## Ca2Pt3Si (R-3m, No. 166)
PBEsol with spin–orbit coupling results
superconducting pairing gap: 0.060 meV
London penetration depth λ_L: 55 nm
SC coherence length (ξ): 1200 nm
phonon-enhanced Sommerfeld coefficient: 9.5 mJ/(K² mol of formula units)
spin-summed density of states at the Fermi energy: 0.47 per eV per atom
free-carrier plasma frequency: 4.3 eV